Simulation summary

| crystal | space group | system | experiment | theory | remark | result |
|---|---|---|---|---|---|---|
| MgHgCd2S4 | I-42m | - | - | r2SCAN+rVV10 | - | shear modulus 16 GPa; Young's modulus 45 GPa |
| ThZrSe6 | Pm | - | - | r2SCAN+rVV10 | - | shear modulus 18 GPa; Young's modulus 46 GPa |
| Hg3V2O6 | P2_1/c | - | - | DD-r2SCANH with spin-orbit coupling | - | excess of the least direct gap over the band gap by DD-r2SCANH 0.42 eV |
| Hf2Pt2InSb | I-42d | - | - | Meep, on r2SCAN with the gap of HSE06 | - | wire grid's extinction ratio at 365 nm 48.4 dB; wire grid's transmittance at 365 nm 60 % |
| SrCa3BiTe3 | Pm-3m | - | - | r2SCAN | - | energy of formation -1.59 eV/atom |
| WZ aluminum arsenide | - | temperature: 300 | AlAs (F-43m): thermal conductivity = 84 W/(m K) (bulk, approximate value) | Boltzmann equation in the hybrid HSE06 | - | mean lattice thermal conductivity at 300 K by the Boltzmann equation in HSE06 80.66 W/(m K); lattice thermal conductivity in its worst direction at 300 K by the Boltzmann equation in HSE06 79.58 W/(m K); ratio of the best direction's lattice thermal conductivity to the worst's at 300 K by the Boltzmann equation in HSE06 1.02; mean width of the phonons, as a share of their frequency, at 300 K by the Boltzmann equation in HSE06 0.26 %; share of the lattice thermal conductivity that is tunnelling between modes at 300 K by the Boltzmann equation in HSE06 0.04 % |
| VW6O12 | R-3 | - | - | HSE06 | - | calculated least direct gap 1.02 eV |
| AgAuSb2Te4 | C2/c | - | - | MPB, on r2SCAN with the gap of HSE06 | - | least pitch of two waveguides at 1550 nm 824 nm |
| Zn2SnN3 | Cmc2_1 | - | - | r2SCAN+rVV10 | - | spin polarisation of the current, negative for the minority spin 0.00 %; root-mean-square Fermi velocity 2.96 10⁵ m/s; lowest plasma frequency of any direction 2.17 eV; resistivity times mean free path 19.7 10⁻¹⁶ Ω m²; resistivity times mean free path, along the best axis 14.2 10⁻¹⁶ Ω m²; resistivity times mean free path, along the worst axis 34.4 10⁻¹⁶ Ω m² |
| Na2NiTiO4 (121) | P2/c | - | - | r2SCAN+U | - | surface energy 0.79 J/m2 |
| WO2 (tungsten dioxide) | P6_3/mmc | temperature: 300 | - | Boltzmann equation in r2SCAN+rVV10 | - | mean lattice thermal conductivity in r2SCAN with dispersion forces at 300 K 179.0 W/(m K); lattice thermal conductivity in its worst direction at 300 K by the Boltzmann equation in r2SCAN 3.03 W/(m K); ratio of the best direction's lattice thermal conductivity to the worst's at 300 K by the Boltzmann equation in r2SCAN 88.06; mean width of the phonons, as a share of their frequency, at 300 K by the Boltzmann equation in r2SCAN 0.34 %; share of the lattice thermal conductivity that is tunnelling between modes at 300 K by the Boltzmann equation in r2SCAN 0.02 % |
| Rb2CaSnTe4 | I-42m | - | - | r2SCAN+rVV10 | - | shear modulus 9 GPa; Young's modulus 23 GPa |
| LiThSb2 (103) | I4/mmm | - | - | r2SCAN+rVV10 | - | work function 3.37 eV |
| AlGeSe | R-3m | - | - | r2SCAN+rVV10 | - | density 4.10 g/cm³; energy above competing phases 11 meV/atom; cohesive energy 4.08 eV/atom |
| LaY3Rh3PtSbTe3 (120) | Amm2 | - | - | r2SCAN+rVV10 | - | surface energy 1.20 J/m2 |
| Mn3Al | I4/mmm | - | - | r2SCAN | - | density 5.94 g/cm³; energy above competing phases -24 meV/atom; cohesive energy 3.51 eV/atom; states at Fermi level 0.54 per eV per atom |
| LiTiCoGe | F-43m | - | - | r2SCAN+rVV10 | - | density 6.44 g/cm³; cohesive energy 4.41 eV/atom |
| Mg2HfZr3N6 | C2 | - | - | r2SCAN, from the optical spectrum | - | plasma energy of the free electrons 4.90 eV |
| Pt5Zn4Ga | Cmmm | spin-orbit: if heavy | - | the Boltzmann equation for a metal (on r2SCAN's electron-phonon coupling, with PBEsol's spin-orbit correction) | - | phonon-limited resistivity at 300 K in r2SCAN, with any correction for spin-orbit coupling 5.25 μΩ cm; phonon-limited resistivity at 300 K along the best direction 3.71 μΩ cm; ratio of the highest to the lowest resistivity by direction 1.80; mean free path of electrons at 300 K in r2SCAN, with any correction for spin-orbit coupling 28.3 nm; Drude lifetime of the electrons at 300 K in r2SCAN, with any correction for spin-orbit coupling 22.0 fs; resistivity at 300 K of a square wire 8 nm wide in r2SCAN, with any correction for spin-orbit coupling 12.4 μΩ cm |
| ScHf2NbN4 | Cmmm | - | - | r2SCAN | - | density 10.15 g/cm³; energy above competing phases 64 meV/atom; cohesive energy 7.12 eV/atom; states at Fermi level 0.30 per eV per atom |
| In3Se4 | R-3m | - | - | r2SCAN+rVV10, for the best-conducting or the mean polarisation | above a zero of ε1 at 1.26 eV that is too damped to count | energy of the lowest plasmon for the best-conducting or the mean polarisation 15.49 eV |
| CuPtO2 | Pmna | - | - | r2SCAN+U | - | volume 11.9 Å³/atom |
| NaAuGa2S4 | Cm | - | - | r2SCANh | without LO-TO splitting | top optical phonon 411 cm-1 |
| 2H-vanadium disulfide | P6_3/mmc | - | - | r2SCAN+rVV10 | - | density 3.59 g/cm³; energy above competing phases 14 meV/atom; cohesive energy 4.75 eV/atom |